monoclinic YWN3 (P21/m, #11), conduction-band electrons / r2SCAN + spin-orbit coupling / Seebeck coefficient α for a doping density of 1e+18/cm³ at 600 K: -539 uV/K / Seebeck coefficient α for a doping density of 1e+19/cm³ at 600 K: -342 uV/K / Seebeck coefficient α for a doping density of 1e+20/cm³ at 600 K: -160 uV/K / Seebeck coefficient α for a doping density of 1e+21/cm³ at 600 K: -42 uV/K
cubic AuIn5Se8 (F-43m, #216) / r2SCAN+rVV10 / averaged Au self-IFC: 45 N/m / averaged In self-IFC: 104 N/m / averaged Se self-IFC: 109 N/m